First-principles data

## cubic Ba<sub>3</sub>InO (Pm-3m), biaxially strained by +3% in the (001) plane, cell otherwise fixed
DFT-PBEsol results
bulk resistivity × MFP, c direction: 16.80 10⁻¹⁶ Ω m²
mean in-plane stress (negative in compression): 2.034 GPa

## tetragonal CuPdP (P4/nmm)
DFT-r2SCAN results
bulk resistivity × MFP, c direction: 11.05 10⁻¹⁶ Ω m²

## tetragonal BaAuInGe<sub>2</sub> (I-4m2), constrained to the BaAuAgGe<sub>2</sub> lattice
DFT-r2SCAN results
bulk resistivity × MFP, c direction: 32.45 10⁻¹⁶ Ω m²

## tetragonal Zr<sub>2</sub>InSn (P4/mmm)
DFT-r2SCAN results
bulk resistivity × MFP, c direction: 22.91 10⁻¹⁶ Ω m²

## tetragonal CaCoRuGe<sub>2</sub> (I-4m2)
DFT-r2SCAN results
bulk resistivity × MFP, c direction: 11.78 10⁻¹⁶ Ω m²

## hexagonal Ga<sub>5</sub>Si (P-62m)
DFT-r2SCAN results
remark: doubtful
bulk resistivity × MFP, c direction: 5.188 10⁻¹⁶ Ω m²

## tetragonal ScAu<sub>5</sub> (P4/mmm), constrained to the YAu<sub>5</sub> lattice
DFT-PBEsol results
bulk resistivity × MFP, c direction: 13.78 10⁻¹⁶ Ω m²

## trigonal LaZrPt<sub>2</sub>Ge<sub>2</sub> (P-3m1)
DFT-r2SCAN results
bulk resistivity × MFP, c direction: 16.92 10⁻¹⁶ Ω m²

## hexagonal CaPtGe (P6<sub>3</sub>/mmc)
DFT-r2SCAN results
bulk resistivity × MFP, c direction: 14.52 10⁻¹⁶ Ω m²

## tetragonal SrNi<sub>2</sub>Ge<sub>2</sub> (I4/mmm)
DFT-PBEsol results
bulk resistivity × MFP, c direction: 12.74 10⁻¹⁶ Ω m²

## tetragonal NiRh<sub>2</sub>Ga<sub>3</sub> (P4/mmm)
DFT-r2SCAN results
remark: doubtful: two programs disagree under PBEsol
bulk resistivity × MFP, c direction: 15.91 10⁻¹⁶ Ω m²

## CoAuIn3 (P3m1), at 6 GPa
DFT-r2SCAN results
bulk resistivity × MFP, c direction: 31.10 10⁻¹⁶ Ω m²

## tetragonal Mo<sub>2</sub>Si (P4/nmm), constrained to the Ti<sub>2</sub>Si lattice
DFT-PBEsol results
bulk resistivity × MFP, c direction: 27.88 10⁻¹⁶ Ω m²

## AlB2-type yttrium diboride (P6/mmm)
DFT-PBEsol results
bulk resistivity × MFP, c direction: 14.24 10⁻¹⁶ Ω m²

## rhombohedral Au (gold) (R-3m)
DFT-r2SCAN results
bulk resistivity × MFP, c direction: 9.016 10⁻¹⁶ Ω m²

## Mg4HfAg (P4/mmm)
DFT-PBEsol results
bulk resistivity × MFP, c direction: 15.38 10⁻¹⁶ Ω m²

## tetragonal CaPtZnAl<sub>2</sub> (I4mm)
DFT-PBEsol results
bulk resistivity × MFP, c direction: 13.63 10⁻¹⁶ Ω m²

## HfTiB4 (P6/mmm)
DFT-PBEsol results
bulk resistivity × MFP, c direction: 30.81 10⁻¹⁶ Ω m²

## tetragonal ZrVSi (P4/nmm)
DFT-r2SCAN results
bulk resistivity × MFP, c direction: 32.48 10⁻¹⁶ Ω m²

## tetragonal AgPt (P4/nmm), constrained to the RuPt lattice
DFT-PBEsol results
bulk resistivity × MFP, c direction: 15.08 10⁻¹⁶ Ω m²

## MgTaZn (P4/nmm)
DFT-r2SCAN results
bulk resistivity × MFP, c direction: 37.88 10⁻¹⁶ Ω m²

## Pd3CuGa2 (P4/mmm)
DFT-r2SCAN results
bulk resistivity × MFP, c direction: 17.61 10⁻¹⁶ Ω m²

## tetragonal Li<sub>3</sub>Zn (P4/mmm)
DFT-r2SCAN results
bulk resistivity × MFP, c direction: 11.19 10⁻¹⁶ Ω m²

## tetragonal Mo<sub>3</sub>GeSi<sub>2</sub> (P4/mmm), constrained to the Ru<sub>3</sub>GeSi<sub>2</sub> lattice
DFT-r2SCAN results
bulk resistivity × MFP, c direction: 6.153 10⁻¹⁶ Ω m²

## tetragonal TaGe<sub>2</sub> (tantalum digermanide) (P4/nmm)
DFT-PBEsol results
bulk resistivity × MFP, c direction: 47.45 10⁻¹⁶ Ω m²

## TaNb2Au3 (P4/mmm), on the lattice of TaNb2Rh3
DFT-r2SCAN results
bulk resistivity × MFP, c direction: 16.10 10⁻¹⁶ Ω m²

## tetragonal TiNi<sub>2</sub>Cu (I-4m2)
DFT-PBEsol results
remark: doubtful: two programs disagree under PBEsol
bulk resistivity × MFP, c direction: 18.56 10⁻¹⁶ Ω m²

## tetragonal HfTa<sub>2</sub>CN<sub>2</sub> (I4mm)
DFT-r2SCAN results
bulk resistivity × MFP, c direction: 96.04 10⁻¹⁶ Ω m²

## tetragonal SrMg<sub>2</sub>CuGa (I4mm)
DFT-PBEsol results
bulk resistivity × MFP, c direction: 11.62 10⁻¹⁶ Ω m²

## hexagonal Ti<sub>2</sub>AuNiAl<sub>2</sub> (P-6m2)
DFT-r2SCAN results
bulk resistivity × MFP, c direction: 4.333 10⁻¹⁶ Ω m²

## tetragonal LaMgAg (I4/mmm)
DFT-r2SCAN results
bulk resistivity × MFP, c direction: 15.86 10⁻¹⁶ Ω m²

## hexagonal TiPdSn (P6<sub>3</sub>/mmc)
DFT-r2SCAN results
bulk resistivity × MFP, c direction: 4.734 10⁻¹⁶ Ω m²